According to DFT-HSE06, a near-interface V_Ga at HfO2/GaN(0001) (3.5 Å into the GaN from interface 1, the Ga face, (0001), of GaN against HfO2, at a site bonded to 4 N) (remark: one site in one model; a metastable level; the defect moves or rebonds away from this site; includes a wider rearrangement of the stack; this method missed its lab check; includes rebonding) has a vertical transition level relative to the valence band maximum of GaN, q = +2 → +1 of 3.50 eV, an E_relax after vertical transition (+2 → +1) of 1.14 eV, a vertical transition level relative to the valence band maximum of GaN, q = +1 → +2 of 0.59 eV, an E_relax after vertical transition (+1 → +2) of 1.77 eV and an offset ΔQ of the potential energy minima in the configuration coordinate diagram, +2/+1 of 9.0 amu^½ Å.